formula & symmetry & system & method & remark & result & experiment \\
\hline
MoTe4Ti & P-6m2 & +2.4% (0001) biaxial strain & rVV10 & - & volume 28 Å³ per atom & - \\
BaSrTi2O6 (BST50) & Amm2 & - & GGA-PBE & - & mean electron mass 0.75 electron masses & - \\
CoPd & Pmm2 & without spin polarization & GGA-PBE & - & theoretical band gap 0.0 eV & Pd0.5Co0.5 (alloy): band gap 0 eV (metallic, no gap) \\
Fe7Co & Im-3m & -2% biaxial strain in the (001) plane & r²SCAN & - & density 8.187 g/cm³; mean distance to the nearest neighbour 2.457 Å; shortest distance from Fe to its first shell of neighbours 2.457 Å; longest distance from Fe to its first shell of neighbours 2.457 Å; strain normal to the (001) plane 2.748 % & - \\
Rb2Ni2O3F2 & C2/m & - & r²SCAN & - & largest spin moment on one atom 1.810 μB & - \\
BaMoO8P2 & C2/m & -0.8% (001) biaxial strain & GGA-PBEsol & - & net moment 0.2 μB per atom & - \\
Hf2Zr2C3P & R-3m & - & PET-MAD-S 1.6 (machine-learned potential) & without LO-TO splitting & top optical phonon 603 cm⁻¹ & - \\
O5Y2Zr & C2/c & +1.5% (001) biaxial strain & GGA-PBEsol & - & lattice constant a 11.89 Å; lattice constant b 5.570 Å; lattice constant c 7.584 Å; density 5.088 g/cm³; mean distance to the nearest neighbour 2.126 Å; shortest distance from Zr to its first shell of neighbours 2.095 Å & - \\